Simulation summary

RbAgSb2S4 (No. 5)
functional: r2SCAN
hole mass (harmonic mean over directions): 0.601 m_e

Sr4SiGeO8 (F222)
functional: HSE06
remark: doubtful
hole mass (harmonic mean over directions): 2.326 m_e

Li2BeSnTe4 (No. 82)
functional: r2SCAN
hole mass (harmonic mean over directions): 0.427 m_e

MgAg2SiTe4 (I-4)
functional: PBEsol
hole mass (harmonic mean over directions): 0.250 m_e
shear modulus (Hill average): 14.12 GPa
Young's modulus (Hill average): 38.43 GPa
elastic constant C11: 58.21 GPa
elastic constant C12: 39.08 GPa

CsRb2LiF4 (No. 44)
functional: PBEsol
remark: doubtful
hole mass (harmonic mean over directions): 3.942 m_e

Pb2AlNbO6 (No. 25)
functional: LDA
hole mass (harmonic mean over directions): 0.490 m_e

Sr2PdPtH8 (No. 12)
functional: r2SCAN
hole mass (harmonic mean over directions): 0.856 m_e

Be2CdZnSe4 (No. 160)
functional: r²SCAN+D4
hole mass (harmonic mean over directions): 0.485 m_e

Mg2CdZnTe2Se2 (No. 25)
functional: PBEsol
hole mass (harmonic mean over directions): 0.301 m_e
shear modulus (Hill average): 15.63 GPa
Young's modulus (Hill average): 42.05 GPa
highest zone-centre vibration of the computed cell: 272.1 cm⁻¹
energy of mixing from Mg2CdZnTe4 and Mg2CdZnSe4 in the Pmm2 structure: 18.18 meV/atom
Poisson's ratio (Hill average): 0.345

Pb4Te2Br3Cl (No. 8)
functional: r²SCAN+rVV10
hole mass (harmonic mean over directions): 0.757 m_e
highest zone-centre vibration of the computed cell: 154.8 cm⁻¹
energy of mixing from Pb2TeBr2 and Pb2TeCl2 in the R-3m structure: 1.402 meV/atom

Ba2SH2 (No. 164)
functional: SCAN+rVV10
hole mass (harmonic mean over directions): 0.717 m_e

LiCrSe2 (No. 160)
functional: r²SCAN+rVV10
hole mass (harmonic mean over directions): 0.752 m_e
largest spin moment on one atom: 3.034 μB